Simulation summary

Task: estimate the r2SCAN+rVV10 result for a (0001)-oriented surface of rhombohedral Na₂NbI₆ (space group R-3).
Answer: surface energy per unit area 0.10 J/m^2

Task: estimate the r2SCAN+rVV10 result for a (10-14)-oriented surface of rhombohedral ZnIn₂SnO₆ (space group R3) (remark: may be polar).
Answer: surface energy per unit area 1.58 J/m^2

Q: What does r2SCAN meta-GGA give for the (32-50) surface of Nb7Ru6B8 (space group P6/m)?
A: The surface energy per unit area is 3.18 J/m^2.

Task: estimate the r2SCAN meta-GGA result for a (10-11)-oriented surface of rhombohedral Ca₄FeO₆ (space group R-3c).
Answer: surface energy per unit area 0.96 J/m^2

Task: estimate the r2SCAN meta-GGA result for a (10-14)-oriented surface of rhombohedral ThZr₂Fe₉ (space group R-3m).
Answer: surface energy per unit area 2.32 J/m^2

Task: estimate the r2SCAN meta-GGA result for a (112)-oriented surface of tetragonal Mo₉NiSi₆ (space group I-42m) (spin-restricted).
Answer: surface energy per unit area 2.46 J/m^2

Task: estimate the r2SCAN meta-GGA result for a (100)-oriented surface of orthorhombic Y₃Ag₄Al₄ (space group Immm).
Answer: surface energy per unit area 1.07 J/m^2

Task: estimate the r2SCAN+rVV10 result for a (411)-oriented surface of anti-Th3P4-type Gd₄Bi₃.
Answer: surface energy per unit area 1.03 J/m^2

Q: What does r2SCAN meta-GGA give for a (101)-oriented surface of monoclinic BaPt₄As₆ (space group C2/c) (remark: may be polar)?
A: The surface energy per unit area is 1.22 J/m^2.

Task: estimate the r2SCAN+U result for the (11-1) surface of AlWO4 (space group C2/m).
Answer: surface energy per unit area 1.64 J/m^2

Task: estimate the r2SCAN meta-GGA result for a (10-2)-oriented surface of monoclinic BiPd₂Te₃ (space group P2₁).
Answer: surface energy per unit area 0.36 J/m^2

Task: estimate the r2SCAN meta-GGA result for a (100)-oriented surface of monoclinic Mn₅O₈ (space group C2/m).
Answer: surface energy per unit area 0.84 J/m^2

Task: estimate the r2SCAN+rVV10 result for a (10-11)-oriented surface of AlB2-type ZrB₂.
Answer: surface energy per unit area 3.23 J/m^2

Q: What does r2SCAN+D4 give for the (0001) surface of As3Te4 (space group R-3m)?
A: The surface energy per unit area is 0.17 J/m^2.

Q: What does r2SCAN+rVV10 give for a (001)-oriented surface of tetragonal AgMg₂AlTe₄ (space group I-42m)?
A: The surface energy per unit area is 0.53 J/m^2.

Q: What does r2SCAN meta-GGA give for a (210)-oriented surface of monoclinic Cd₂Sn₂As₃P (space group C2)?
A: The surface energy per unit area is 0.62 J/m^2.